Computed values

B<sub>Mg</sub> in rock-salt MgO was studied in hybrid DFT (HSE06) (remark: some electrons of B_Mg(-2) may be the host's own), where its trap level E<sub>t</sub> − E<sub>v</sub> (−1/−2) equals 6.52 eV and its trap depth E<sub>c</sub> − E<sub>t</sub> (−1/−2) equals 0.02 eV.